compound	symmetry	functional	result
Ca₃Ti₂O₇	Cmc2₁	DFT-r2SCAN	C11 265 GPa; C12 128 GPa; C13 119 GPa; C22 249 GPa; C23 97.2 GPa; C33 224 GPa
potassium tetraperoxovanadate(V)	I4̄2m	DFT-r2SCAN	C11 90.0 GPa; C12 27.1 GPa; C13 18.9 GPa; C33 59.4 GPa; C44 15.0 GPa; C66 16.1 GPa
TlNb₂PS₁₀	Pc	r2SCAN+rVV10 and r2SCAN	C44 16.8 GPa; C55 16.7 GPa; C66 8.8 GPa; C15 1.1 GPa; C25 2.0 GPa; C35 -16.6 GPa
Ni3TeO6	R3	r2SCAN+U and HSE06	C15 0.4 GPa
InGa3Se4	P63mc	r2SCAN+rVV10 and r2SCAN	C11 93.3 GPa; C12 26.6 GPa; C13 10.5 GPa; C33 33.7 GPa; C44 9.3 GPa
MgGa₂Te₄	I4̄	r2SCAN+rVV10 and r2SCAN	C11 46.2 GPa; C12 19.6 GPa; C13 27.8 GPa; C33 47.7 GPa; C44 26.2 GPa; C66 20.7 GPa
Al₇BN₈	Cm	DFT-r2SCAN	C44 140 GPa; C55 129 GPa; C66 128 GPa; C15 1.9 GPa; C25 9.6 GPa; C35 -5.5 GPa
bismuth telluride chloride	P6₃mc	r2SCAN+rVV10 and r2SCAN	C11 54.5 GPa; C12 19.2 GPa; C13 14.2 GPa; C33 24.9 GPa; C44 10.3 GPa
ZnCr₂TiO₆	R3	r2SCAN+U and HSE06	C11 361 GPa; C12 168 GPa; C13 142 GPa; C33 303 GPa; C44 91.3 GPa; C14 4.0 GPa
ordered BeTe₀.₅S₀.₅	I4̄2d	DFT-r2SCAN	C11 128 GPa; C12 47.8 GPa; C13 49.5 GPa; C33 128 GPa; C44 68.0 GPa; C66 66.4 GPa
defect chalcopyrite HgGa2Se4	I-4	r2SCAN+rVV10 and r2SCAN	C16 0.9 GPa
Li₂CoGeS₄	Pc	r2SCAN and HSE06	C11 84.1 GPa; C12 25.9 GPa; C13 28.3 GPa; C22 78.8 GPa; C23 37.4 GPa; C33 64.9 GPa
ZnGaAlSe₄	I4̄	DFT-r2SCAN	C16 0.9 GPa
gadolinium titanate	Cmc2₁	r2SCAN and HSE06	C44 35.5 GPa; C55 108 GPa; C66 67.8 GPa
Cr₄SiSe₈	F4̄3m	r2SCAN and PBEsol+U	C11 89.9 GPa; C12 39.1 GPa; C44 33.3 GPa
GeNb₂O₆	R3	DFT-r2SCAN	C15 1.5 GPa
CaSbF₅	Cc	DFT-r2SCAN	C46 -3.0 GPa
stannite Cu2ZnSiTe4	I-42m	r2SCAN+rVV10 and r2SCAN	C11 83.6 GPa; C12 47.5 GPa; C13 48.6 GPa; C33 83.4 GPa; C44 38.3 GPa; C66 37.2 GPa
MgCoFe₄O₈	R3m	r2SCAN+U and HSE06	C11 301 GPa; C12 132 GPa; C13 118 GPa; C33 301 GPa; C44 65.8 GPa; C14 18.4 GPa
ordered Hg₀.₅Cd₀.₅S	Pna2₁	r2SCAN+rVV10 and r2SCAN	C11 82.6 GPa; C12 55.3 GPa; C13 48.1 GPa; C22 82.1 GPa; C23 48.0 GPa; C33 93.9 GPa
SrCaTi₂Ge₂O₁₀	P2₁	DFT-r2SCAN	C44 32.0 GPa; C55 77.9 GPa; C66 55.0 GPa; C15 48.2 GPa; C25 11.5 GPa; C35 5.2 GPa
SrCaNiWO6	Pc	r2SCAN+U and HSE06	C46 0.6 GPa
Cs₂Hg₃I₈·H₂O	Cm	r2SCAN+rVV10 and r2SCAN	C44 4.4 GPa; C55 5.1 GPa; C66 7.3 GPa; C15 1.3 GPa; C25 -2.4 GPa; C35 0.9 GPa
HfTa(PO₄)₃	R3c	DFT-r2SCAN	C11 223 GPa; C12 112 GPa; C13 92.2 GPa; C33 81.9 GPa; C44 58.3 GPa; C14 -15.0 GPa